[HSE06 at r2SCAN's lattice] alpha-quartz germania, complex of a Ge vacancy and P replacing Ge (VGe–PGe), q = -1, point group C1 (remark: further local modes may be missing): shortest P–O bond length at the defect = 1.459 Å, d(O–O) at the defect = 1.438 Å
[RPBE at r2SCAN's lattice] beta-gallium(III) oxide (C2/m), P replacing O (PO), +1 charge state, 3-fold coordinated O site, Cs symmetry: bond length r(P–O) in the defect centre = 1.761 Å